{"formula": "NiAuSb4", "sg": "P4/mmm", "xc": "DFT (r2SCAN)", "remark": "doubtful: two programs disagree under PBEsol", "extinction coefficient at 589 nm": 4.493}
{"formula": "PtPd3", "sg": "P63/mmc", "xc": "PET-OMat-S (machine-learned potential)", "average volume per atom [Å^3/atom]": 15.4}